ordered CuS₀.₆Se₀.₄ (R3m) by PET-OMat-S (machine-learned potential) → energy of formation -0.16 eV per atom
ordered BaZr₀.₅Ti₀.₅O₃ (Fm3̄m) by SevenNet-0+D3(BJ) (machine-learned potential) → energy relative to the P4/mmm structure -13.20 meV/atom